DFT results

## amorphous HfO2 with 6.7 OH per nm², then modified (added HCl: 6.7 per nm²), recoil ejection of H3O from the surface, kick along the outward normal to the group H3O as a whole, which has no covalent bonds to the surface and whose O lies 0.41 Å below the highest atom, 1.19 nm² cell at 0 K, one trajectory after a recoil of 3.361 eV, the departing fragment being the kicked atoms with any ligands that hung on them, less any that have broken away
r²SCAN molecular dynamics results
remark: may be off, as the trajectory didn't conserve energy well; a learned potential made the glass
surface-normal kinetic energy of the escaping fragment at 8.8 fs: 3.07 eV
surface-normal kinetic energy of the escaping fragment at 18.9 fs: 2.43 eV
surface-normal kinetic energy of the escaping fragment at 29.31 fs: 1.73 eV
surface-normal kinetic energy of the escaping fragment at 43.31 fs: 0.93 eV
surface-normal kinetic energy of the escaping fragment at 66.65 fs: 0.31 eV
surface-normal kinetic energy of the escaping fragment at 86.06 fs: 1.10 eV